Calculated properties

Task: estimate the GGA-PBEsol result for Ba2YTaF12 in C222 (remark: doubtful).
Answer: hole mass (harmonic mean over directions) 5.929 m_e